First-principles data

tetragonal Au3Hf [No. 139] / DFT-r2SCAN / mean Bader basin volume V_Bader of Hf 12.9 Å3 / mean Bader basin volume V_Bader of Au 19.8 Å3
monoclinic Cs2Li2NpS4 [No. 12] / r²SCAN+rVV10 / mean Bader basin volume V_Bader of Cs 36.0 Å3 / mean Bader basin volume V_Bader of Li 3.5 Å3 / mean Bader basin volume V_Bader of Np 19.3 Å3 / mean Bader basin volume V_Bader of S 33.4 Å3
G-phase Al12Mn / DFT-r2SCAN / mean Bader basin volume V_Bader of Mn 20.6 Å3 / mean Bader basin volume V_Bader of Al 15.6 Å3
triclinic C16H14N4O5 [No. 2] / r²SCAN+rVV10 / mean Bader basin volume V_Bader of C 9.0 Å3 / mean Bader basin volume V_Bader of H 6.0 Å3 / mean Bader basin volume V_Bader of O 15.2 Å3 / mean Bader basin volume V_Bader of N 14.7 Å3
monoclinic GeMnOTe [No. 11] / DFT-r2SCAN / mean Bader basin volume V_Bader of Mn 13.2 Å3 / mean Bader basin volume V_Bader of Ge 15.8 Å3 / mean Bader basin volume V_Bader of O 13.8 Å3 / mean Bader basin volume V_Bader of Te 33.9 Å3
monoclinic CoMg2Na3O6 [No. 12] / r²SCAN+U / mean Bader basin volume V_Bader of Na 7.6 Å3 / mean Bader basin volume V_Bader of Mg 4.5 Å3 / mean Bader basin volume V_Bader of Co 6.7 Å3 / mean Bader basin volume V_Bader of O 14.0 Å3
monoclinic BrCdO4Tc [No. 12] / DFT-r2SCAN / mean Bader basin volume V_Bader of Cd 15.9 Å3 / mean Bader basin volume V_Bader of Tc 11.5 Å3 / mean Bader basin volume V_Bader of O 17.9 Å3 / mean Bader basin volume V_Bader of Br 38.7 Å3
tetragonal Nb5S4 [No. 87] / DFT-r2SCAN / mean Bader basin volume V_Bader of Nb 14.3 Å3 / mean Bader basin volume V_Bader of S 21.0 Å3